Task: estimate the HSE06 on r2SCAN geometries result for an In atom (bonded to 5 O; 3.44 Å from the defect) at interstitial H (charge -1; as H on metal; nearest metals Ga at 1.6 Å, Zn at 1.8 Å, Ga at 3.0 Å, Zn at 3.2 Å and Ga at 3.3 Å) in amorphous InGaZnO4 of low density (5.24 g/cm³) (remark: such values missed their lab check, which had only other elements; a learned potential made the glass; usually not the lowest form at this charge).
Answer: quadrupole coupling C_Q of ¹¹⁵In -206 MHz